- V2RbCsN4 [F-43m]: vdW-DF3-opt2 (remark: doubtful: the cell and its end members may not have kept one structure) excess enthalpy over a mechanical mixture of Fd-3m RbVN2 and Fd-3m CsVN2 -1.396 meV atom⁻¹